Computed values

1. Mo₅Nb₄Ti in P4/mmm: PET-OMat-S (machine-learned potential) ΔEf -0.1 eV atom⁻¹
2. Ga₂Hg₂Sr in P4/nmm, ε_biax = +2% in the (110) plane: DFT-PBEsol (remark: doubtful) density of electronic states g(E) within roughly 0.2 eV on either side of the Fermi level 0.351 states/eV per atom
3. Sc3Sb2Te in P-3m1, on the lattice of Y3Sb2Te: AM05 calculated E_gap 0.0 eV
4. Co₁₀VTa₅ in Immm, ε_biax = +1.5% in the (001) plane: PBEsol+DMFT maximum PM-phase persistent d-shell moment 0.555 μ_B, max. instantaneous d moment 1.898 μ_B, effective mass enhancement 1.473
5. MgCaSrH₆ in P3m1: DFT-r2SCAN average electron effective mass 0.47 m_e
6. PbY₂Si in Amm2: WC ΔEf -0.7 eV atom⁻¹
7. β-WO₃ in Pbcn: DFT-PBEsol (remark: doubtful: the result may have an error that comes from the set-up or the analysis) hole effective mass (harmonic mean over directions) 1.777 m_e
8. CSe₂ in P6₃/mmc, under 4 GPa: DFT-HSE06 density of electronic states g(E) within roughly 0.4 eV on either side of the Fermi level 0.467 states/eV per atom